{"formula": "ZrNbCN", "sg": "R3m", "xc": "DFT (PBEsol)", "volume per atom [A^3/atom]": 11}
{"formula": "RbLuSe2", "sg": "R-3m", "case": "-3% uniaxial strain along [0001]", "xc": "SevenNet-0+D3(BJ) (machine-learned potential)", "wavenumber of the lowest-lying optical phonon at the Brillouin zone centre (negative if imaginary) [1/cm]": 68.50}
{"formula": "Al12FeCr", "sg": "Amm2", "xc": "DFT (PBE)", "net magnetization [μ_B/atom]": 0.0}
{"formula": "ordered Hf0.5Zr0.5Se2", "sg": "R-3m", "xc": "DFT (PBE)", "electronic density of states at the Fermi level N(EF) [states/eV per atom]": 0.273}